crystal & space group & functional & average Bader volume per Ba atom [Å^3] & average Bader volume per Rh atom [Å^3] & average Bader volume per As atom [Å^3] & average Bader volume per Br atom [Å^3] \\
\hline
Ba$_{4}$RhAsBr$_{2}$ & P2/m & r2SCAN+rVV10 & 29.8 & 39.5 & 44.2 & 43.2 \\